Simulation summary

ScAl3O6 (Cm)
functional: r²SCAN
D_calc: 3.59 g/cm³
E_hull (compound itself excluded from the hull): 59 meV per atom
cohesive energy of the solid: 6.57 eV/atom